DFT results

r2SCAN predicts that a (110) film of Ba1 In1 Sr1 (thickness t ≈ 14 Å) has a density of states within about 0.2 eV of the Fermi level of 1.454 states/eV per atom.
r2SCAN gives the (1 1 0) surface of Al1 La1 Zn1 in C2/m (15.8-Å-thick slab) a density of states within about 0.2 eV of the Fermi level of 0.534 states/eV per atom.